DFT results

Pd₂Cu₃ (P4/mmm, tetragonal) / LAK (remark: doubtful) / D(E) averaged from about 0.4 eV below to about 0.4 eV above EF: 0.378 states/eV per atom
TaB (Fm-3m, cubic) / GGA-PBEsol / D(E) averaged from about 0.4 eV below to about 0.4 eV above EF: 0.193 states/eV per atom
PtNiTe₂ (R3m, rhombohedral), under +1% of biaxial strain in the (0001) plane / vdW-DF / D(E) averaged from about 0.4 eV below to about 0.4 eV above EF: 0.536 states/eV per atom
Sn₂SiGeSe₈ (P-1, triclinic) / GGA-PBEsol / D(E) averaged from about 0.4 eV below to about 0.4 eV above EF: 0.249 states/eV per atom
LiVO₂ (P4/mmm, tetragonal) / GGA-PBEsol / D(E) averaged from about 0.4 eV below to about 0.4 eV above EF: 0.519 states/eV per atom / maximum site-projected spin moment: 1.007 μ_B
Ti₈Si₇Ge (C2/m, monoclinic), neutral H interstitial (Hᵢ), 32-atom cell / GGA-PBE / D(E) averaged from about 0.4 eV below to about 0.4 eV above EF: 0.570 states/eV per atom
NbMoS₂Se₂ (P3m1, trigonal), Sb-on-Mo substitution (Sb_Mo), 1 in 4 / SCAN / D(E) averaged from about 0.4 eV below to about 0.4 eV above EF: 0.453 states/eV per atom
NiCu (P4/nmm) / WC / D(E) averaged from about 0.4 eV below to about 0.4 eV above EF: 0.944 states/eV per atom / spin polarization P close to the Fermi level: -42.63 % / maximum site-projected spin moment: 0.412 μ_B
SrCaCu₂Sb₂ (P-3m1, trigonal) / GGA-PBEsol (remark: doubtful) / D(E) averaged from about 0.4 eV below to about 0.4 eV above EF: 0.123 states/eV per atom
Pt₂Ni₂GeSi₃ (P4mm, tetragonal), Co-on-Si substitution (Co_Si) (next to 4 Ge, 5 Ni and 1 Pt), under -2% of biaxial strain in the (001) plane, 1 in 12 / r²SCAN / D(E) averaged from about 0.4 eV below to about 0.4 eV above EF: 0.214 states/eV per atom / spin polarization P close to the Fermi level: -9.71 % / total spin moment ms of the cell: 2.039 μ_B / maximum site-projected spin moment: 1.754 μ_B
TaSnSe₄ (P2/m, monoclinic) / PBE+D3(BJ) / D(E) averaged from about 0.4 eV below to about 0.4 eV above EF: 0.358 states/eV per atom
HfTiSe₄ (P-3m1, trigonal) / rev-vdW-DF2 / D(E) averaged from about 0.4 eV below to about 0.4 eV above EF: 0.292 states/eV per atom
α-Ti₃AlC₂ / GGA-PBE / D(E) averaged from about 0.4 eV below to about 0.4 eV above EF: 0.330 states/eV per atom
Mo₄Ge₅Si₃ (Pm, monoclinic), As-on-Ge substitution (As_Ge) (site 1 of 5), 20% As / GGA-PBE / D(E) averaged from about 0.4 eV below to about 0.4 eV above EF: 0.234 states/eV per atom
Be₅Zr (P6/mmm, hexagonal) / AM05 / D(E) averaged from about 0.4 eV below to about 0.4 eV above EF: 0.255 states/eV per atom
Sn5Ge (P1) / PBEsol+D3(BJ) (remark: doubtful) / D(E) averaged from about 0.4 eV below to about 0.4 eV above EF: 0.117 states/eV per atom